Calculated properties

YMoO₃ in Pnma, orthorhombic was studied in r2SCAN meta-GGA, where its ρ_calc equals 6.37 g/cc, its E_hull (compound itself excluded from the hull) equals 148 meV atom⁻¹ and its atomisation energy per atom equals 6.46 eV per atom. Sc(NH3)Cl3 in P-1 was studied in r2SCAN meta-GGA, where its ρ_calc equals 2.00 g/cc, its E_hull (compound itself excluded from the hull) equals -7 meV atom⁻¹ and its atomisation energy per atom equals 3.94 eV per atom. Within r2SCAN+rVV10, stannite Cu₂ZnGeTe₄ is found to have a ρ_calc of 6.01 g/cc, an E_hull (compound itself excluded from the hull) of 14 meV atom⁻¹, an atomisation energy per atom of 3.21 eV per atom and a total density of states (TDOS) at E_F of 0.04 per eV per atom. Experimentally, it has a density of 6.067 g/cm³ (stannite, 300 K, X-ray). Within r2SCAN meta-GGA, Sc₂Hf₃N₄ in C2/m, monoclinic is found to have a ρ_calc of 9.82 g/cc, an E_hull (compound itself excluded from the hull) of 79 meV atom⁻¹, an atomisation energy per atom of 6.96 eV per atom and a total density of states (TDOS) at E_F of 0.34 per eV per atom. Within r2SCAN meta-GGA, CrIr₇N₁₆ in P1, triclinic is found to have a ρ_calc of 12.33 g/cc, an atomisation energy per atom of 5.17 eV per atom and a total density of states (TDOS) at E_F of 0.128 per eV per atom. Cu2CdSnTe3Se in Cm was studied in r2SCAN+rVV10, where its ρ_calc equals 6.02 g/cc, its E_hull (compound itself excluded from the hull) equals 25 meV atom⁻¹ and its atomisation energy per atom equals 3.19 eV per atom. Within r2SCAN meta-GGA, Hf₆Nb₃₀C₃₆O in Cm, monoclinic (without spin polarization) is found to have a ρ_calc of 8.57 g/cc, an atomisation energy per atom of 7.66 eV per atom and a total density of states (TDOS) at E_F of 0.315 per eV per atom. CaPtSi3 in I4mm was studied in r2SCAN meta-GGA, where its ρ_calc equals 6.04 g/cc, its E_hull (compound itself excluded from the hull) equals 14 meV atom⁻¹, its atomisation energy per atom equals 5.03 eV per atom and its total density of states (TDOS) at E_F equals 0.27 per eV per atom. Ge₃P₄ in P-43m, cubic was studied in r2SCAN meta-GGA, where its ρ_calc equals 3.98 g/cc, its E_hull (compound itself excluded from the hull) equals 45 meV atom⁻¹ and its atomisation energy per atom equals 3.57 eV per atom. Lu15ScZr16O56 in C2 was studied in r2SCAN meta-GGA, where its ρ_calc equals 6.05 g/cc, its E_hull (compound itself excluded from the hull) equals 136 meV atom⁻¹ and its atomisation energy per atom equals 7.30 eV per atom. Within r2SCAN+rVV10, Al₅As₃S₃ in Pmm2, orthorhombic is found to have a ρ_calc of 3.05 g/cc, an E_hull (compound itself excluded from the hull) of 35 meV atom⁻¹ and an atomisation energy per atom of 4.24 eV per atom. Ca₆VO₈ in Fm-3m, cubic was studied in r2SCAN meta-GGA, where its ρ_calc equals 3.36 g/cc, its E_hull (compound itself excluded from the hull) equals 32 meV atom⁻¹ and its atomisation energy per atom equals 5.78 eV per atom.